Within r2SCAN meta-GGA, ordered In0.6Al0.4Sb0.6As0.4 [Cm, #8] (+2% (001) biaxial strain, out-of-plane dimension fixed) is found to have a calculated minimum direct band gap of 0.315 eV.
Mg2Zn4Se5Te [Cm] (+2% biaxial strain in the (100) plane, other dimensions held) was studied in M11, where its calculated minimum direct band gap equals 6.838 eV.
SrAgTeBr [P4/nmm, #129] was studied in GGA-PBEsol, where its calculated minimum direct band gap equals 1.197 eV.
CsCuO [I4/mmm, #139] was studied in GGA-PBEsol, where its calculated minimum direct band gap equals 0.930 eV.
Within HSE06 hybrid DFT, BaSr2Cd3O6 [C2, #5] is found to have a calculated minimum direct band gap of 2.846 eV.
Within GGA-PBEsol, KSrAs [P4/nmm, #129] is found to have a calculated minimum direct band gap of 0.938 eV.
Within r²SCAN+D3(BJ)+SOC, C10H6Se2 [P-1, #2] (using the C10H6S2 cell parameters) is found to have a calculated minimum direct band gap of 2.561 eV.
Within HSE06 hybrid DFT, Cu6SnMoS8 [F-43m] (+5.4% shear strain between [110] and [001]) is found to have a calculated minimum direct band gap of 1.738 eV, a hole eff. mass (directional harmonic avg.) of 0.699 m0, a ΔE vs. the undeformed cell of 5.687 meV/atom and a stress in shear of 1.627 GPa.
Within r2SCAN meta-GGA, PbMg2Zn2SeTe4 [Cm, #8] is found to have a calculated minimum direct band gap of 1.734 eV.
Within DD-RSH-CAM, Cs2K2HgSb2 [R-3m, #166] is found to have a calculated minimum direct band gap of 1.917 eV.
Within GW (G₀W₀@r²SCAN), AlSe [Pnnm, #58] is found to have a calculated minimum direct band gap of 2.801 eV and a median energy of optical transitions of 6.044 eV.
Within GGA-PBEsol, ordered ZnS0.25Te0.75 [P3m1, #156] is found to have a calculated minimum direct band gap of 0.392 eV.
Within PBE0, LuScTl2Se4 [P2/m] is found to have a calculated minimum direct band gap of 2.245 eV.
Hg6S5Se [P31m, #157] (using the Cd6S5Se cell parameters) was studied in B3PW91, where its calculated minimum direct band gap equals 0.731 eV.
Within HSE06 hybrid DFT, Cu3NbTe4 [I-42m, #121] is found to have a calculated minimum direct band gap of 0.852 eV.
MgAl2SiO6 [R-3, #148] was studied in TASK, where its calculated minimum direct band gap equals 8.567 eV.